First-principles data

Crystal  Theory  Remark  Valence offset (film less substrate) [eV]  Conduction offset (film less substrate) [eV]
P63/mmc CuAlO2(10-10) on I-42d CuInSe2(110)  r2SCAN+rVV10 with HSE06 band edges  -  -1.23  1.53
CaSc2O4(001) on a BP(110) substrate  r2SCAN+rVV10 with HSE06 band edges  -  -3.91  -0.663
Tm2O2S(0001) on a hexagonal MoTe2(0001) substrate  r2SCAN+rVV10 with HSE06 band edges  4f levels left out  -0.745  2.18
Fd-3m Mg2GeO4(110) on Fm-3m Li2Te(110)  r2SCAN+rVV10 with HSE06 band edges  -  -3.54  -1.21
P-4m2 AlGaAs2(100) [zincblende (110)] on Fm-3m LuN(100)  r2SCAN+rVV10 with HSE06 band edges  -  0.677  1.36
Mg2Si(110) on a BeO(11-20) substrate, fit 2  r2SCAN+rVV10 with HSE06 band edges  -  4.97  -4.09
P3221 SiO2(10-10) on P2/c InTaO4(010)  r2SCAN+rVV10 with HSE06 band edges  -  -0.0625  2.44
Ta3N5(001) on a LuNiSb(110) substrate  r2SCAN+rVV10 with HSE06 band edges  -  -2.25  -0.356